Computed values

O interstitial near the amorphous HfO$_{2}$/amorphous SiO$_{2}$ interface, 1.8 Å into the amorphous HfO2 from interface 2, bonded to 4 Hf at charge +2, bonded to 2 Hf + 1 Si at charge -2
functional: HISS
remark: one site in one model; a metastable level in HSE06; includes a wider rearrangement of the stack; the defect moves or rebonds away from this site; not converged with the cell's size; its depth differs with its charge; the same calculation in HSE06 missed its lab check
(-1/-2) charge transition level above the a-HfO$_{2}$ VBM: 1.38 eV

H interstitial near the amorphous HfO$_{2}$/amorphous Al$_{2}$O$_{3}$ interface, 1.4 Å inside a-Al$_{2}$O$_{3}$ from interface 2, coordinated by 1 O (q = +1) or 2 Hf (q = -1)
functional: HSE
remark: one site in one model; a metastable level; the H stays a proton, with its electrons on the stack's own atoms; this method missed its lab check
(+1/0) charge transition level above the a-HfO$_{2}$ VBM: 4.58 eV
(+1/0) charge transition level below the CBM of amorphous HfO$_{2}$: 0.97 eV
(+1/0) charge transition level above the a-Al$_{2}$O$_{3}$ VBM: 4.39 eV
(+1/0) charge transition level below the CBM of amorphous Al$_{2}$O$_{3}$: 1.04 eV